Calculated properties

DFT-LDA gives triclinic CsVTeSe₂ (P1̄) an atomic volume of 29.8 Å³/atom. DFT-LDA gives cubic ScCo₃Al₄ (Im3̄m) (remark: doubtful: the cell and its end members may not have kept one structure) a mixing energy relative to ScAl and CoAl in the Pm3̄m structure of 360.9 meV atom⁻¹. optPBE-vdW gives Mo2CoB2 (Immm) a density of electronic states g(E) within roughly 0.2 eV on either side of the Fermi level of 0.543 states/eV per atom. DFT-LDA gives YBiO2S (P3m1) a calculated bandgap of 2.32 eV. PET-OMAD-S (machine-learned potential) predicts that Ba2SrAs2 (P-3m1) (+1.5% biaxial strain in the (0001) plane) (remark: without LO-TO splitting) has a top zone-centre optical mode of 135 cm⁻¹. DFT (PBEsol) predicts that D0c Pt₃Al has a density of electronic states g(E) within roughly 0.4 eV on either side of the Fermi level of 0.514 states/eV per atom. DFT (PBEsol) predicts that antiperovskite Y₃InC has a bulk modulus of 84 GPa. DFT (PBEsol) gives orthorhombic SrAgZn₂Ga (Imm2) (on the lattice of SrMgZn2Ga) an electron-phonon mass enhancement parameter λ of 0.654 and a mean free path l_e of conduction electrons at 300 K of 5.163 nm. DFT (PBEsol) gives tetragonal ordered Sc₀.₅In₀.₅N (I4₁/amd) an E_form of -0.92 eV per atom. PBEsol+DMFT gives trigonal VMoN (P31m) (on the lattice of TiMoN) a largest persistent d-electron local moment in the paramagnet of 0.314 μ_B, a maximum equal-time d-shell moment of 1.853 μ_B and a m*/m_band of 1.317. vdW-DF3-opt1 gives tetragonal Ru₂Pd₄NiPtGe₄ (I4̄2m) (remark: doubtful: the cell and its end members may not have kept one structure) a mixing energy relative to RuPd₂NiGe₂ and RuPd₂PtGe₂ in the P4̄m2 structure of 8.487 meV atom⁻¹. DFT (PBEsol) predicts that tetragonal ordered ZnSn₀.₅Ge₀.₅N₂ (I4̄) (remark: doubtful) has a mean electronic dielectric constant ε_∞ of 7.427, a mean κ_lat (T = 300 K) of 44.25 W m-1 K-1, a κ_lat ⊥ c at 300 K of 43.13 W m-1 K-1, a κ_L along the c axis at 300 K of 46.48 W m-1 K-1, a mean phonon thermal conductivity κ_ph at 300 K, excluding phonon-isotope scattering of 48.16 W m-1 K-1 and a static refractive index n(0) averaged over directions of 2.725.